Calculated properties

Crystal  Symmetry  Case  lab value  Method  Remark  Result
Mg$_4$TeS$_3$  R3m  -  -  r2SCAN+rVV10  -  shear modulus G 18 GPa; E 49 GPa
chalcopyrite ZnSiAs$_2$  -  temperature: 150  -  Boltzmann equation in r2SCAN  -  directionally averaged lattice thermal conductivity κ$_L$ at 150 K from the r2SCAN phonon BTE 51.27 W/(m K); lattice thermal conductivity along the least conductive direction at 150 K (BTE, r2SCAN) 49.67 W/(m K); ratio of largest to smallest principal lattice thermal conductivity at 150 K from the phonon Boltzmann equation at the r²SCAN level 1.05; r2SCAN BTE mode-averaged phonon linewidth normalized by frequency at 150 K 0.19 %
Hf2PdSb3  P-4m2  (113) surface  -  DFT-PBEsol  -  surface energy 1.12 J m⁻²
Ti$_6$Ge$_3$As$_2$  Ibam  -  -  DFT (r2SCAN)  -  volumetric mass density 6.29 g/cm3; decomposition energy ΔE$_d$ (compound minus competing phases) 60 meV atom⁻¹; cohesive energy (E$_{coh}$) 4.94 eV/atom; density of states at the Fermi level 0.54 per eV per atom
CsAs3O8  P-3  -  -  hybrid DFT (HSE06)  -  E$_{form}$ -1.33 eV/atom
CsV$_3$O$_{12}$Se$_2$  P6$_3$  -  -  Meep, on r2SCAN+U with the gap of HSE06  -  365 nm extinction ratio as a wire-grid polarizer 0.1 dB; transmission of the wire grid at 365 nm 96 %
1T-SnSeS  -  -  -  TASK  -  computed E$_g$,dir^TASK − E$_g$,fund^TASK 0.53 eV
MgCd2O3  Cmc21  -  -  strained cells' stresses (r2SCAN)  -  longitudinal modulus used as AMSET input 147 GPa
Nb$_4$LaNaO$_{12}$  I4/mmm  -  -  DD-RSH-CAM with spin-orbit coupling  -  computed E$_g$ 3.74 eV
Ag$_2$Se  Pnma  -  Ag2Se (P212121): density = 8.19 g/cm³, cohesive energy = 2.91 eV per atom (heats of formation)  r2SCAN+rVV10  -  volumetric mass density 8.18 g/cm3; decomposition energy ΔE$_d$ (compound minus competing phases) 12 meV atom⁻¹; cohesive energy (E$_{coh}$) 3.13 eV/atom; density of states at the Fermi level 0.03 per eV per atom
AlCuSm  P$\bar{6}$2m  -  -  DFT (r2SCAN)  4f moments left out  net spin moment 0.00 μ_B/atom
SiSe  Pmna  -  -  hybrid DFT (HSE06)  -  computed direct gap E$_g$^dir 1.10 eV
Cr$_5$SiB$_2$  I4/mcm  -  -  DFT (r2SCAN)  -  volumetric mass density 6.15 g/cm3; decomposition energy ΔE$_d$ (compound minus competing phases) 27 meV atom⁻¹; cohesive energy (E$_{coh}$) 4.58 eV/atom; density of states at the Fermi level 0.34 per eV per atom
chalcopyrite ZnGeP2  I-42d  carriers: holes  -  a model fitted to full electron-phonon transport (PBEsol, on bands fitted to HSE06's, with spin-orbit coupling)  -  optimal orientation-averaged p-type S²σ from a model fitted to full e-ph matrix elements 24 μW/(cm K²)
Zn$_3$CoMg$_2$  R$\bar{3}$m  -  -  DFT (r2SCAN)  -  E$_{form}$ -0.13 eV/atom
Ge3SiTe4  R3m  -  -  r2SCAN+rVV10  -  cell volume per atom 26.7 Å^3/atom